First-principles data

W<sub>5</sub>MoN<sub>6</sub> (Pmm2), neutral nitrogen-site vacancy (site 3 of 4), 24-atom supercell by revPBE => density of states N(E) averaged over approximately E<sub>F</sub> ± 0.4 eV 0.459 states/eV per atom
WNbTe4 (P-6m2, #187), point defect Ta_Nb, 25% Ta doping by WC (remark: doubtful: the cells may differ in a second way, such as a distortion that only some of them made, so their differences needn't come from the stated change) => density of states N(E) averaged over approximately E<sub>F</sub> ± 0.4 eV 0.449 states/eV per atom
Au<sub>2</sub>In<sub>2</sub>SnSb (Amm2) by DFT (PBEsol) => density of states N(E) averaged over approximately E<sub>F</sub> ± 0.4 eV 0.398 states/eV per atom
TiTaSiGe (Pmm2), neutral Si vacancy (8-fold site), 32-atom cell by DFT (PBE) => density of states N(E) averaged over approximately E<sub>F</sub> ± 0.4 eV 0.578 states/eV per atom
K2PtCl6-type Rb<sub>2</sub>WCl<sub>6</sub>, neutral chlorine-site vacancy, 36-atom supercell by DFT (PBEsol) (remark: doubtful: the average over energy may be far from the value at the Fermi level itself, and can even change the other way) => density of states N(E) averaged over approximately E<sub>F</sub> ± 0.4 eV 0.811 states/eV per atom
B11 ZrAg (P4/nmm), In substituting for Ag, 1 in 16 by WC => density of states N(E) averaged over approximately E<sub>F</sub> ± 0.4 eV 0.560 states/eV per atom
TiTaC2 (Pmmn), Hf substituting for Ti, 1 in 8 by DFT (r2SCAN) => density of states N(E) averaged over approximately E<sub>F</sub> ± 0.4 eV 0.282 states/eV per atom
ScAu3 (P63/mmc), neutral Au-on-Sc antisite, 24-atom cell by DFT (r2SCAN) => density of states N(E) averaged over approximately E<sub>F</sub> ± 0.4 eV 0.440 states/eV per atom
rock-salt scandium phosphide, germanium at the phosphorus position, on 1 of 16 sublattice sites by DFT (PBEsol) => density of states N(E) averaged over approximately E<sub>F</sub> ± 0.4 eV 0.204 states/eV per atom
Al<sub>4</sub>NAs<sub>2</sub>Sb (Pmm2) by DFT (PBEsol) => density of states N(E) averaged over approximately E<sub>F</sub> ± 0.4 eV 0.098 states/eV per atom
Ti<sub>3</sub>Ir<sub>3</sub>GeSi<sub>2</sub> (P3), neutral silicon-site vacancy (next to 6 Ir and 3 Ti), 27-atom supercell by DFT (r2SCAN) => density of states N(E) averaged over approximately E<sub>F</sub> ± 0.4 eV 0.515 states/eV per atom
Co3NiSi8 (Pmmm), Cu substituting for Co (site 1 of 2), 1 in 6 by DFT (PBE) => density of states N(E) averaged over approximately E<sub>F</sub> ± 0.4 eV 0.211 states/eV per atom
SrRuBi<sub>2</sub> (C2/m) by DFT (r2SCAN) (remark: doubtful) => density of states N(E) averaged over approximately E<sub>F</sub> ± 0.4 eV 0.383 states/eV per atom
GaAlNAs (R3m) by DFT (LDA) => density of states N(E) averaged over approximately E<sub>F</sub> ± 0.4 eV 0.145 states/eV per atom
ZrNbO<sub>4</sub> (P-4m2), yttrium at the zirconium position, on 1 of 4 sublattice sites by DFT (r2SCAN) => density of states N(E) averaged over approximately E<sub>F</sub> ± 0.4 eV 0.388 states/eV per atom
Zr<sub>3</sub>CN<sub>2</sub> (P-3m1), lead at the zirconium position (next to 6 N), on 1 of 12 sublattice sites by optB88-vdW => density of states N(E) averaged over approximately E<sub>F</sub> ± 0.4 eV 0.242 states/eV per atom
ordered PtS<sub>0.5</sub>SeTe<sub>0.5</sub> (P3m1), chlorine at the sulfur position, on 1 of 4 sublattice sites by PBE+D3(BJ) => density of states N(E) averaged over approximately E<sub>F</sub> ± 0.4 eV 0.319 states/eV per atom
Hf<sub>2</sub>Ti<sub>5</sub>N<sub>7</sub> (C2/m) by DFT (r2SCAN) => density of states N(E) averaged over approximately E<sub>F</sub> ± 0.4 eV 0.389 states/eV per atom
Na<sub>2</sub>MnCoAs<sub>2</sub> (P-4m2), neutral manganese-site vacancy, 24-atom supercell by DFT (PBEsol) (remark: doubtful) => density of states N(E) averaged over approximately E<sub>F</sub> ± 0.4 eV 0.526 states/eV per atom, spin polarization near the Fermi level 5.33 %, cell spin magnetic moment 2.277 μ_B, largest on-site spin moment 2.334 μ_B
NbTi<sub>3</sub>O<sub>8</sub> (C2/m) by LAK (remark: doubtful) => density of states N(E) averaged over approximately E<sub>F</sub> ± 0.4 eV 0.351 states/eV per atom
W (Im-3m) by optB88-vdW => density of states N(E) averaged over approximately E<sub>F</sub> ± 0.4 eV 0.506 states/eV per atom
ordered Sr<sub>0.5</sub>Ca<sub>0.5</sub>Cd (Fm-3m) by revPBE => density of states N(E) averaged over approximately E<sub>F</sub> ± 0.4 eV 0.754 states/eV per atom, SrCd–CaCd mixing energy (Pm-3m endmembers as reference) 9.879 meV per atom
TiSSe (P3m1), tellurium at the selenium position, on 1 of 9 sublattice sites by PBE+D3(BJ) => density of states N(E) averaged over approximately E<sub>F</sub> ± 0.4 eV 0.302 states/eV per atom
ScNbInC (P6<sub>3</sub>mc), neutral niobium on the indium site, 32-atom supercell by DFT (PBE) => density of states N(E) averaged over approximately E<sub>F</sub> ± 0.4 eV 0.526 states/eV per atom
beta-cobalt, neutral vacancy, 27-atom supercell by DFT (PBEsol) => density of states N(E) averaged over approximately E<sub>F</sub> ± 0.4 eV 1.157 states/eV per atom, spin polarization near the Fermi level -61.29 %, cell spin magnetic moment 42.36 μ_B, largest on-site spin moment 1.723 μ_B
TaWN2 (Imm2), neutral Ta vacancy, 32-atom cell by DFT (PBEsol) => density of states N(E) averaged over approximately E<sub>F</sub> ± 0.4 eV 0.234 states/eV per atom
ferric oxide (R-3c), neutral oxygen-site vacancy, 40-atom supercell by DFT (PBEsol) => density of states N(E) averaged over approximately E<sub>F</sub> ± 0.4 eV 0.788 states/eV per atom, spin polarization near the Fermi level -66.67 %, cell spin magnetic moment 18.12 μ_B, largest on-site spin moment 1.799 μ_B
silicon ditelluride, neutral tellurium-site vacancy in a sheet, 36-atom supercell by DFT (PBE) (remark: doubtful) => density of states N(E) averaged over approximately E<sub>F</sub> ± 0.4 eV 0.410 states/eV per atom
Ba<sub>5</sub>Al<sub>5</sub>Pb (P-6m2) by MS2 => density of states N(E) averaged over approximately E<sub>F</sub> ± 0.4 eV 0.422 states/eV per atom
TaNb<sub>2</sub>N<sub>3</sub> (Cm) by vdW-DF-C09 => density of states N(E) averaged over approximately E<sub>F</sub> ± 0.4 eV 0.105 states/eV per atom
Hf2NbC3 (Immm) by DFT (PBEsol) => density of states N(E) averaged over approximately E<sub>F</sub> ± 0.4 eV 0.248 states/eV per atom, maximum zone-centre phonon frequency ω<sub>max</sub> of the modelled cell 658.4 cm^-1, Drude ħω_p (rms average over x, y and z) 5.307 eV, orientationally averaged ρλ figure of merit 12.34 10⁻¹⁶ Ω m², HfC–NbC mixing energy (Fm-3m endmembers as reference) -17.63 meV per atom
ordered Sc<sub>0.5</sub>In<sub>0.5</sub>ZrN<sub>2</sub> (R3m), neutral indium on the zirconium site (site 1 of 2), 32-atom supercell by DFT (PBEsol) => density of states N(E) averaged over approximately E<sub>F</sub> ± 0.4 eV 0.179 states/eV per atom